{"compound": "ScNi7", "space_group": "P-6m2", "method": "r²SCAN", "density of states within about 0.4 eV of the Fermi level [states/eV per atom]": 1.080, "spin polarisation near the Fermi level [%]": -65.56, "largest spin moment on one atom [μB]": 0.660}
{"compound": "Ca2Pd3Zn", "space_group": "R-3m", "system": "neutral Pd-on-Zn antisite, 24-atom cell", "method": "DFT-LDA", "density of states within about 0.4 eV of the Fermi level [states/eV per atom]": 0.366}
{"compound": "CdAs4", "space_group": "P21/c", "method": "revTPSS", "density of states within about 0.4 eV of the Fermi level [states/eV per atom]": 0.091}
{"compound": "La2ScPt4Al3", "space_group": "P-4m2", "system": "neutral Pt vacancy (site 1 of 3), 30-atom cell", "method": "r²SCAN", "density of states within about 0.4 eV of the Fermi level [states/eV per atom]": 0.667}
{"compound": "WPd12", "space_group": "Im-3, #204", "method": "HSE", "density of states within about 0.4 eV of the Fermi level [states/eV per atom]": 0.689}
{"compound": "ordered Ge0.75Si0.25", "space_group": "R-3, #148", "system": "Ge_i^{0} center, 64-atom host supercell", "method": "HSEsol", "remark": "doubtful: the cell, or its vacuum, may be too small for this result", "density of states within about 0.4 eV of the Fermi level [states/eV per atom]": 0.197}
{"compound": "YAu2Al3", "space_group": "P6/mmm, #191", "method": "r²SCAN+SOC", "density of states within about 0.4 eV of the Fermi level [states/eV per atom]": 0.264}
{"compound": "MnCr2GeSe6", "space_group": "R3, #146", "system": "V_Cr^{0} center (site 1 of 2), 30-atom host supercell", "method": "HSE", "density of states within about 0.4 eV of the Fermi level [states/eV per atom]": 0.250, "spin polarisation near the Fermi level [%]": 35.26, "net spin moment of the cell [μB]": 26.21, "largest spin moment on one atom [μB]": 4.378}
{"compound": "PdCr2Te4", "space_group": "I41/amd, #141", "system": "Pb_Cr center, sublattice concentration 1/8", "method": "DFT-LDA", "density of states within about 0.4 eV of the Fermi level [states/eV per atom]": 0.522, "spin polarisation near the Fermi level [%]": 19.67, "net spin moment of the cell [μB]": 17.03, "largest spin moment on one atom [μB]": 2.985}
{"compound": "LaIrCoSi2", "space_group": "I-4m2, #119", "system": "Ni_Co center, sublattice concentration 1/5", "method": "MS-PBEl", "density of states within about 0.4 eV of the Fermi level [states/eV per atom]": 0.506}
{"compound": "Au3Ag2In3", "space_group": "C2/m, #12", "method": "r²SCAN", "density of states within about 0.4 eV of the Fermi level [states/eV per atom]": 0.291}
{"compound": "Pt3Ni5", "space_group": "C2/m, #12", "system": "Fe_Ni center (next to 9 Ni and 3 Pt), sublattice concentration 1/15", "method": "HISS", "density of states within about 0.4 eV of the Fermi level [states/eV per atom]": 0.285, "spin polarisation near the Fermi level [%]": -14.94, "net spin moment of the cell [μB]": 18.92, "largest spin moment on one atom [μB]": 3.541}
{"compound": "Co4PtNi4", "space_group": "I4/mmm, #139", "system": "V_Co^{0} center, 27-atom host supercell", "method": "r²SCAN+rVV10", "density of states within about 0.4 eV of the Fermi level [states/eV per atom]": 0.886, "spin polarisation near the Fermi level [%]": -67.15, "net spin moment of the cell [μB]": 31.04, "largest spin moment on one atom [μB]": 2.093}
{"compound": "Ca2Pt3PdAl4", "space_group": "P-4m2, #115", "system": "Al_Pd^{0} center, 40-atom host supercell", "method": "HSE", "density of states within about 0.4 eV of the Fermi level [states/eV per atom]": 0.392}
{"compound": "Ba3MgLa3Se8", "space_group": "R-3m, #166", "system": "V_Ba^{0} center, 30-atom host supercell", "method": "HSE", "density of states within about 0.4 eV of the Fermi level [states/eV per atom]": 0.000}
{"compound": "Ti5Nb5Si6", "space_group": "Amm2, #38", "system": "Mn_Nb center (next to 6 Nb, 5 Si and 4 Ti), sublattice concentration 1/10", "method": "HSE", "density of states within about 0.4 eV of the Fermi level [states/eV per atom]": 0.529, "spin polarisation near the Fermi level [%]": -4.22, "net spin moment of the cell [μB]": 4.021, "largest spin moment on one atom [μB]": 4.137}